Simulation summary

At the vdW-DF-cx level, a substitutional oxygen impurity at the nitrogen site in Ti6N (P-31m) (1 in 4) shows a D(E) averaged from about 0.4 eV below to about 0.4 eV above EF of 0.974 states/eV per atom. At the MS2 level, a neutral vacant cadmium site in Cd2HgS2Te (Imm2) (30-atom cell, from the pure elements) (remark: doubtful: it includes the strain energy of another functional's geometry) shows a defect formation enthalpy ΔHf of 2.92 eV. At the r2SCAN meta-GGA level, ordered SrPd2In0.25Ga0.75 (Fmm2) shows a mean interatomic distance between gallium and its 6 nearest neighbouring atoms of 2.579 Å. At the r2SCAN meta-GGA level, BaPb4Te4S (Immm) (remark: doubtful) shows a directionally averaged hole effective mass (harmonic mean) of 0.269 m_0. According to r2SCAN meta-GGA, a neutral vacant phosphorus site (next to 4 Al) in InAl2N2P (Cm) (36-atom cell) has an average outward breathing displacement of the defect's nearest neighbours of -0.053 Å and a maximum host-atom displacement of 0.324 Å. According to DFT (PBEsol), CaMgZn2Se4 (Amm2) has a largest normal-mode wavenumber at the simulation cell's Brillouin-zone center of 280.0 cm^-1. At the SOGGA11 level, a substitutional cadmium impurity at the germanium site in MnGaGe (P4/nmm) (1 in 8) shows a D(E) averaged from about 0.4 eV below to about 0.4 eV above EF of 0.559 states/eV per atom, a spin polarisation near the Fermi level of -35.41 %, a M_tot per cell of 14.35 μB and a maximum local spin moment of 1.832 μB. According to DFT (PBEsol), a substitutional hafnium impurity at the titanium site in Mg2TiO4 (P4122) (1 in 4) has a calculated largest Eg near the Fermi energy of 3.546 eV and a calculated HOMO-LUMO gap of 3.546 eV. At the HISS+SOC level, Li2PdI6 (P-31m) shows a calculated minimum direct band gap of 1.155 eV. According to r2SCAN meta-GGA, the (110) surface of Mg3La4Co2 (P2/m) (13.2 Å film) has a D(E) averaged from about 0.2 eV below to about 0.2 eV above EF of 0.803 states/eV per atom. At the SG4 level, V5Ge (Cmmm) (remark: doubtful: it includes the strain energy of another functional's geometry) shows a formation energy per atom of -0.23 eV/atom. According to DFT-LDA, a NiYb(010) slab (Pnma) (5.8 Å film) (remark: doubtful: it includes the strain energy of another functional's geometry) has an E_surf of 1.35 J/m². According to DFT (PBEsol), the (010) surface of InAl2AsSb2 (Imm2) (12.9 Å film) has an ionization potential (IP) of 4.90 eV. At the r2SCAN+SOC level, Ir substituting for Pt (site 1 of 7) in Pt11Al5 (P2/m) (1 in 22) shows a D(E) averaged from about 0.4 eV below to about 0.4 eV above EF of 0.353 states/eV per atom. According to DFT (PBEsol), a FeNiZn2(110) slab (P4/mmm) (3.7 Å film) has a D(E) averaged from about 0.2 eV below to about 0.2 eV above EF of 0.581 states/eV per atom and a maximum local spin moment of 2.393 μB. At the HSEsol+SOC level, a MgAuCu2(100) slab (I4/mmm) (7.7 Å film) (remark: doubtful) shows a D(E) averaged from about 0.2 eV below to about 0.2 eV above EF of 0.268 states/eV per atom.